Simulation summary

Al₂Lu (Fd-3m, no. 227) by r2SCAN + defect scattering theory (remark: not checked against measurements; this defect holds the excess only above a site fraction of about 2e-13 at 400 °C) => dilute-limit residual resistivity increase per at.% of excess Lu, off-stoichiometry accommodated by Lu antisites on the Al sublattice 37.5 uOhm cm